Compound  Space group  Case  Functional  Remark  Result
Al2B5N7  No. 5  P incorporated on the N sublattice (P_{N}) (site 1 of 4), 14.3% P doping  vdW-DF-cx  -  computed widest gap near the Fermi level 2.586 eV; computed gap between filled and empty levels 2.586 eV
Hf3Zr3PdSb2  P31m  neutral Zr vacancy, 27-atom cell, from the pure elements  PBEsol  -  formation energy 3.1 eV
SrRuRhP2 (strontium ruthenium rhodium phosphide)  No. 119  (100) surface, 3.9 Å thin film  r2SCAN  -  mean distance to the nearest neighbour 2.425 Å; distance between the film's outermost nuclei 3.132 Å; shortest distance between two atoms 2.238 Å
WMo2CrN4 (tungsten molybdenum chromium nitride)  No. 187  -  HSE06  -  computed band gap 0.0 eV
cubic perovskite BaMoO3  No. 221  K incorporated on the Ba sublattice (K_{Ba}), 1/8 substitution  r2SCAN  doubtful  density of states within about 0.4 eV of the Fermi level 0.364 states/eV per atom
RbLiZnO2 (rubidium lithium zinc oxide)  No. 12  (110) surface, 12.7 Å thin film  r2SCAN+D4  -  computed smallest direct gap 2.135 eV
Ta2WAl  P4/mmm  neutral Ta-on-Al antisite, 32-atom cell  r2SCAN  -  density of states within about 0.4 eV of the Fermi level 0.548 states/eV per atom
ordered In0.5Ga0.5As0.5Sb0.5  No. 31  Ge incorporated on the Ga sublattice (Ge_{Ga}), 1/8 substitution  r2SCAN  -  substitution energy 1.3 eV
AgBiW2O8 (silver bismuth tungsten oxide)  No. 12  neutral W self-interstitial (W_{i}), 24-atom supercell, referenced to the pure elements  PBEsol  -  formation energy 3.2 eV
MnFeAs (manganese iron arsenide)  No. 216  Zn incorporated on the Mn sublattice (Zn_{Mn}), 1/8 substitution  r2SCAN  doubtful  substitution energy 0.3 eV
HgMnF6  C2/m  -  BEEF-vdW  -  magnetic moment 0.4 μB per atom
V3Mo8  C2/m  -  HSE06  -  computed band gap 0.0 eV
SbPbF7  No. 2  In incorporated on the Pb sublattice (In_{Pb}), 1/4 substitution  r2SCAN  -  net spin moment of the cell 1 μB; largest spin moment on one atom 0.227 μB
ordered Sn0.6Ge0.4S0.4Se1.6  No. 8  -  sX-LDA  -  computed band gap 0.6 eV
intermetallic BaAu5(10-10) surface  No. 191  12.0 Å thin film  r2SCAN  doubtful  density of states within about 0.2 eV of the Fermi level 0.373 states/eV per atom
Ta5Si3  Fmmm  Al substituting for Si (10-fold site), 1 in 12  PBEsol  -  substitution energy 0.8 eV